Crystal; Case; Functional; Remark; Length of the newly formed Cl-Al bond in the product [angstrom]
F-covered amorphous Al2O3 (7.2 F atoms/nm²); ligand transfer F* + GaCl3 → Cl* + GaFCl2, which hands Cl to a top Al atom (originally bonded to 2 O and 2 F), A = 1.11 nm² per surface cell; r²SCAN+rVV10; "one patch of a glass that a learned potential made; the surface is metastable, as it has a lower form"; 2.08